Simulation summary

SiO2 on a Si(001) substrate, Si dangling bond (backed by three Si, a model of the Pb1 centre) with Al in place of the Si near the interface, in the silicon, 0.7 Å away from interface 2 | HSE06 (remark: one site in one model; a hybrid's energy for a metal is a doubtful reference; not checked against measurements) | passivation reaction energy (negative if exothermic) exchanging atoms with fcc Al and Si (Fermi level at mid-gap of Si): -0.22 eV